compound  symmetry  case  method  remark  result
α-quartz SiO2(0001) with 9.7 geminal silanols per nm²  -  Ta atom (bonded to 5 Cl, and to O of the surface) of intact adsorbed TaCl5, coverage 0.70 per nm²  HSE06 ΔSCF on r2SCAN+rVV10 geometries  not checked against measurements; less sure for a transition metal in a compound  core-level Ta 4f7/2 binding-energy shift (relative to Ta bonded to 5 Cl in gaseous TaCl5) -0.76 eV
CuCl$_{2}$(001) facet  -  reaction Cu(py)* + pyridine(g) → Cu(py)2* (py = pyridine) at a top Cu atom (originally bonded to 4 Cl), 1.67 nm² cell  HSE06-D3(BJ)//r2SCAN+rVV10  not checked against measurements; a lower magnetic state may exist; a state may be metastable; its electronic state is in doubt  reaction energy of the ligand's uptake -0.78 eV
one B atom filling a monovacancy 4.2 Å beneath the Ru(0001) surface  -  -  BEEF-vdW on rescaled rev-vdW-DF2 geometries  the same calculation in rev-vdW-DF2 missed its lab check on pure metals  substitution energy (B taken from gaseous BH3 minus 3/2 H2, Ru returned to solid Ru) 1.13 eV
surface reaction CH$_{3}$I* → CH$_{3}$* + I* on the Si-terminated PtSi(011) surface (axes b < a < c)  -  -  rev-vdW-DF2  this method missed its lab check  activation barrier from the adsorbed reactant 0.42 eV; energy of the transition state relative to the gas-phase reactant -0.12 eV
GaN(10-10), with one NH2 on each top Ga and one H on each top N  -  reaction N-GaMe2* + H → N-GaMe(CH2)* + H2 (hydrogen abstraction by a radical; following N-H* + GaMe3 → N-GaMe2* + CH4; the grafted Ga is bonded to one N and one NH2 of the surface), 0.99 nm² cell  r2SCAN+rVV10  not checked against measurements  activation barrier (from the adsorbed state) 0.27 eV; transition-state energy (relative to the separated reactants) 0.08 eV; reverse barrier (from the adsorbed products) 0.39 eV; overall barrier (largest rise from any state to a later one, desorption included) 0.27 eV
Ir(111) surface with a 1/4 ML (2×2) oxygen overlayer in fcc hollow sites  -  surface O atom (bonded to 3 Ir; level with the surface's top heavy atom; one of 4 alike)  r2SCAN ΔSCF on r2SCAN+rVV10 geometries  -  core-level O 1s binding energy (from the Fermi level, calibrated to one measured line) 530.22 eV
gaseous AlI  -  name: aluminium monoiodide  ωB97M-V without VV10//ωB97X-D3(BJ)  -  dipole moment 1.98 D
clean TiN(100) surface  -  MoO2Cl2 adsorbed on a full inhibitor layer of aniline (bound by aniline → C6H6N* + ½ H2; 4.5 per nm²), 1.78 nm² cell  optB88-vdW//r2SCAN+rVV10  not checked against measurements; it binds more strongly between the inhibitors; its electronic state is in doubt  molecular adsorption energy (negative if bound) -0.48 eV
dissociation of adsorbed SiF$_{3}$I into SiF$_{3}$* and I* on Si-terminated C54 TiSi$_{2}$(111)  -  -  harmonic transition-state theory on optB88-vdW//rev-vdW-DF2  the same calculation in rev-vdW-DF2 missed its lab check on barriers  log10 of the forward rate constant in s⁻¹ (200 °C) 9.3; log10 of the forward rate constant in s⁻¹ (300 °C) 9.8; log10 of the forward rate constant in s⁻¹ (400 °C) 10.2; log10 of the backward rate constant in s⁻¹ (300 °C, per site at unit coverages) 1.8; log10 of the reaction probability per collision from the gas (300 °C) -3.1
the aqueous cleavage of the Si-N bond of Si(NH2)3-NH2 (a cluster model of silicon nitride) by HF with H3O⁺  -  3 further explicit waters, etchant at 1 mol/L, its parts already together, associative path  r2SCAN-D4/SMD//B3LYP-D4  this method missed its lab check; ωB97M-V's Si-N barriers are far below those from measured etch rates  Gibbs energy barrier at 25 °C (largest rise from the reactants or any minimum reached first) 33.8 kJ/mol; log10 of the Eyring rate per bond in s⁻¹ (25 °C, 1 mol/L of preassociated etchant) 6.9
amorphous multicomponent oxide with In, Ga and Zn cations in a mole ratio of 2:1:1  -  Zn atom (bonded to 4 O; 3.35 Å from the defect) at an O vacancy holding one H (charge +1; as H on metal; the missing O was bonded to 1 Ga and 2 Zn; nearest metals Ga at 1.9 Å, Zn at 2.0 Å, Zn at 2.8 Å, Zn at 3.0 Å and Zn at 3.3 Å)  HSE06 on r2SCAN geometries  such values missed their lab check; a learned potential made the glass  quadrupole coupling C_Q of ⁶⁷Zn -11.6 MHz
a-InGaZnO$_{4}$ (cooling rate 270 K/ps)  -  In atom (bonded to 6 O; to 5 O without the defect; 3.25 Å from the defect) at interstitial H (charge +1; as a hydroxyl; nearest metals Ga at 2.4 Å, Zn at 2.4 Å, Zn at 2.6 Å, Zn at 2.9 Å and Zn at 3.2 Å)  r²SCAN  such values missed their lab check, which had only other elements; a learned potential made the glass  quadrupole coupling C_Q of ¹¹⁵In 157 MHz; field-gradient asymmetry η 0.86
interstitial Ge in amorphous SiO$_{2}$  -  charge 0, mean over cells  r²SCAN  not checked against measurements; a learned potential made the glass; an electronic state is unsure  barrier to migrate 10 Å from its lowest site 1.96 eV
N2 adsorbed on Rh(111) precovered with 9.9 O per nm²  -  1.01 nm² cell  rev-vdW-DF2  this method missed its lab check on clean surfaces; the search may have missed a lower arrangement of the layer  adsorption energy (negative if bound) -0.13 eV
initially bare Al(110), after adsorbing 6.7 S per nm²  -  reaction 1/2 S2(g) → S(surface), 0.90 nm² cell  RPBE//r2SCAN+rVV10  r2SCAN+rVV10 missed its lab check; a rebuilt layer, which a real surface needn't reach  mean reaction energy (from zero up to this coverage) -2.23 eV; mean reaction energy (from 4.4 per nm² up to this coverage) -2.32 eV
wurtzite AlN  P63mc  interstitial Na, in the lowest form on its migration path  HSE06  depends on the cell's size; not checked against measurements  lowest principal value of the elastic dipole (positive if it expands the crystal) (charge +1, Fermi level at the valence band top) 11.4 eV; middle principal value of the elastic dipole (positive if it expands the crystal) (charge +1, Fermi level at the valence band top) 11.4 eV; highest principal value of the elastic dipole (positive if it expands the crystal) (charge +1, Fermi level at the valence band top) 15.6 eV
otherwise Cl-terminated Si(001)-(2×1)  -  reaction PCl3(g) → PCl2* + Cl* (dissociative adsorption) at the two atoms of one dimer (bare Si and bare Si), 2.36 nm² cell  r2SCAN+rVV10  its k-points omit Γ, so the gap may be too wide  highest occupied level of the slab (before the step, relative to vacuum) -6.06 eV; lowest unoccupied level of the slab (before the step, relative to vacuum) -4.90 eV
2,2,6,6-tetramethyl-3,5-heptanedione (enol) adsorbed on bare W(110)  -  coverage 0.67 per nm², intact  r2SCAN+rVV10  -  net Bader charge on the adsorbate -1.42 e; work function change on adsorption -1.09 eV
Mo$_{2}$C (dimolybdenum carbide)  Pbcn, orthorhombic  W diffusing interstitially, axes a < c < b  optB86b-vdW on r2SCAN geometries  not checked against measurements  energy of the true interstitial above the lowest form, where it takes a host atom's site 0.29 eV
Mo3Pt2N  P4132  r2SCAN structure  HSE06 + Boltzmann transport with a constant mean free path  not checked against measurements  transverse orbital magnetoresistance Δρ/ρ (averaged over three axes, with field times mean free path at 100 T nm) 3.2 %; transverse orbital magnetoresistance Δρ/ρ (averaged over three axes, with field times mean free path at 1000 T nm) 120 %; longitudinal orbital magnetoresistance Δρ/ρ (averaged over three axes, with field times mean free path at 100 T nm) 1.0 %; longitudinal orbital magnetoresistance Δρ/ρ (averaged over three axes, with field times mean free path at 1000 T nm) 14 %
slab model of the monoclinic ZrO$_{2}$ (010) surface (P21/c, free-standing, 6 cation layers)  -  with 2 HF taken up on each face per 27 Å² cell  HSE06 on r2SCAN+rVV10 geometries  not checked against measurements  surface energy (mean of both faces, relative to the crystal and free HF at 0 K) -0.8 J/m²; energy relative to the bulk monoclinic (P21/c) phase and free HF at 0 K -230.3 meV per cation; energy change from the bare film (per HF taken up, negative if favorable) -1.775 eV
interstitial H in amorphous In-Ga oxide (In:Ga = 3:1)  -  mean over sites  r²SCAN  a learned potential made the glass; not checked against measurements; some of its traps are shallow in r2SCAN, and may ionise in a larger cell  energy as a hydroxyl beside two trapped electrons less that as a hydride (charge -1) -0.44 eV
Mo(OH)* → Mo* + OH* on the Mo(110) surface  -  -  optB88-vdW//rev-vdW-DF2  this method puts whole depositions too far uphill  reaction energy (each species adsorbed separately) -0.37 eV
CH$_{3}$CHOH on the (111) surface of nickel  -  -  optB88-vdW//rev-vdW-DF2  the same calculation in rev-vdW-DF2 missed its lab check  formation energy (against CH4(g), H2O(g) and H2(g)) 1.56 eV
gas-phase dissociative electron attachment e⁻ + In(NHMe)3 → In(NHMe)2 + NHMe⁻  -  -  ωB97M-V//ωB97X-D3(BJ)  not checked against measurements  thermochemical threshold energy at 0 K 2.31 eV
Al at the Σ13 (510)[001] symmetric tilt grain boundary in fcc Cu  -  substituting for Cu, 1.02 solute atoms per nm²  PBEsol + Landauer transport  the same calculation in r2SCAN missed its lab check on pure metals' clean boundaries; may not be converged  specific resistance added to the clean boundary's -0.001 fΩ m²; specific resistance 0.111 fΩ m²; mean electron reflection probability 11.1 %; Landauer conductance per area 1.007 ×10¹⁵ S/m²
CH$_{2}$CCCCH$_{2}$ adsorption on Ru/Si-terminated CsCl-type RuSi(110)  -  -  detailed balance with unit sticking on r2SCAN+rVV10//rev-vdW-DF2  the same calculation in rev-vdW-DF2 missed its lab check on binding energies  log10 of the desorption rate constant in s⁻¹ (200 °C) -9.6; log10 of the desorption rate constant in s⁻¹ (300 °C) -4.6; log10 of the desorption rate constant in s⁻¹ (400 °C) -1.1
4H-silicon carbide  -  Co$_{\mathrm{i}}$, with the pure elements as reservoirs  HSE06  a lower state may be missing; a hybrid suits this metal reservoir poorly; not checked against measurements  formation energy with Fermi level in mid gap 4.03 eV; most stable charge with Fermi level in mid gap 1 e; formation energy with Fermi level at valence band top (charge +1) 2.46 eV; formation energy with Fermi level at valence band top (charge -1) 6.52 eV
(Sc, P) co-doped rutile TiO$_{2}$ with 1 Sc and 1 P on Ti sites in 8 formula units  -  lowest arrangement found, stress-free, space group Cm, the ideal rutile cell's axes a ≤ b  r2SCAN+rVV10  not checked against measurements; the cell is polar, so this may be a frozen ferroelectric's response; undoped rutile TiO2 comes out much too soft; includes local shifts around the defects  ionic polarization from formal charges 19.5 μC/cm²
gaseous AlH(AsH3)⁻  -  doublet, rearranged, anion of: (arsine)hydridoaluminium  ωB97X-D3(BJ)  -  shortest Al-H distance 1.630 Å; Al-As distance 2.502 Å
gas-phase dissociative electron attachment e⁻ + Al(CH2Ph)Cl2 → AlCl2 + CH2Ph⁻  -  -  ωB97M-V//ωB97X-D3(BJ)  not checked against measurements  thermochemical threshold energy at 0 K 2.23 eV
ZB ZnO containing 41.7% magnesium (cation basis)  -  stress-free, one quasi-random Zn28Mg20O48 cell  r2SCAN+rVV10  the same calculation in HSE06 missed its lab check  calculated band gap (counting any defect levels) 2.1 eV